Simulation summary

An O atom (bonded to 2 In and 2 Zn; 2.84 Å from the defect) at an O vacancy holding one H (charge +1; as H on metal; the missing O was bonded to 1 In and 3 Zn; nearest metals Zn at 1.9 Å, In at 1.9 Å, Zn at 2.0 Å, Zn at 3.1 Å and Zn at 3.2 Å) in low-density amorphous structure of InGaZnO$_4$ at 4.75 grams per cubic centimetre was studied in LAK on r²SCAN geometries (remark: such values missed their lab check; a learned potential made the glass), where its quadrupole coupling C_Q of ¹⁷O equals -2.34 MHz.